Computed values

At the MACE-MPA-0 (machine-learned potential) level, CsRb3Pt2Cl12 (P-4m2) shows a bulk modulus of 10 GPa.